First-principles data

corundum-type In2S3 (0001), 5.8 Å film / PW91 / electron affinity (EA) 4.42 eV